With GGA-PBE, we obtain for a nanosheet of Bi₃SbTe₄Se₂ a ΔE_mix vs. isostructural 2D Bi₂Te₂Se and 2D Sb₂Te₂Se of 4.248 meV atom⁻¹.
With GGA-PBE, we obtain for the (001) B20 rhodium germanide surface (t_film = 9.7 Å) a vacuum work function of 4.47 eV.